At the LAK level, WTiSi2 (No. 26) (remark: doubtful: it includes the strain energy of another functional's geometry) shows an enthalpy of formation of -0.28 eV per atom.
At the PET-MAD-S 1.6 (machine-learned potential) level, Zn7S4Se3 (No. 160) (R3m atomic arrangement with 29% mixed pairs) shows an enthalpy of formation of -0.95 eV per atom.
At the rev-vdW-DF2 level, Zr2Si4C5 (No. 166) (remark: doubtful: it includes the strain energy of another functional's geometry) shows an enthalpy of formation of -0.21 eV per atom.
According to MACE-MPA-0 (machine-learned potential), LaTiPb (No. 194) has an enthalpy of formation of -0.10 eV per atom.
At the r2SCAN meta-GGA level, rutile tin dioxide (TiO2 (rutile) type input geometry) shows an enthalpy of formation of -1.87 eV per atom. In the lab, it shows a formation enthalpy of -138.7 kcal/mol (298 K, CO/CO2 equilibrium).
According to MACE-MPA-0+D3(BJ) (machine-learned potential), NaLaZr2O6 (No. 44) has an enthalpy of formation of -3.36 eV per atom.
At the MACE-MPA-0 (machine-learned potential) level, Nb4CoSi (P4/mcc) shows an enthalpy of formation of -0.38 eV per atom.
According to PBE+D3(BJ), PbCP2H5I3 (Amm2) (remark: doubtful: it includes the strain energy of another functional's geometry) has an enthalpy of formation of -0.07 eV per atom.
According to PET-OMat-S (machine-learned potential), CaMgSc4Se8 (No. 216) has an enthalpy of formation of -1.64 eV per atom.
At the LAK level, HfTaNbN3 (No. 107) (remark: doubtful: it includes the strain energy of another functional's geometry) shows an enthalpy of formation of -1.27 eV per atom.
At the SCAN level, VSnS4 (No. 65) (remark: doubtful: it includes the strain energy of another functional's geometry) shows an enthalpy of formation of -0.57 eV per atom.
According to PET-OMat-S (machine-learned potential), Sn2Si3Ge5 (I-4m2) has an enthalpy of formation of 0.07 eV per atom.
According to DFT (PBE), HfTaSi8C10 (No. 8) has an enthalpy of formation of -0.10 eV per atom.
At the DFT (PBE) level, ScTi6V (P-6m2) shows an enthalpy of formation of 0.09 eV per atom.
At the DFT (PBE) level, ScAlO3 (scandium aluminate) (No. 12) (remark: doubtful: it includes the strain energy of another functional's geometry) shows an enthalpy of formation of -3.23 eV per atom.
At the DFT-LDA level, Ge2SbGaTe5 (P3m1) shows an enthalpy of formation of -0.12 eV per atom.